Simulation summary

compound & symmetry & system & method & misfit strain for the best simple lattice match to Cu(111) [%] & lattice mismatch strain on Cu(111) (best symmetry-preserving match) [%] & in-plane strain for the best simple symmetry-conserving match to the copper (111) substrate [%] & minimum matching area on Cu(111) within 2% lattice mismatch [Å²] \\
\hline
MoAlGe & P3$_{2}$12, trigonal & substrate: Cu(111) & r2SCAN meta-GGA & 5.0 & 5.0 & 5.0 & 138 \\